Calculated properties

## Ir(CH<sub>2</sub>CHCHCH<sub>2</sub>)(ads) on Ir(100)
rev-vdW-DF2 results
shortest bond from adsorbate Ir to surface Ir: 2.50 Å
shortest bond from adsorbate C to surface Ir: 2.12 Å
longest Ir-C bond length within the adsorbate: 2.15 Å
longest C-C bond length within the adsorbate: 1.49 Å